Calculated properties

CrCl2 [Pnnm]
functional: r2SCAN+U+rVV10
mass density: 3.03 g/cm^3
E_compound − E_competing phases: -78 meV/atom
lab value: density 2.93 g/cm³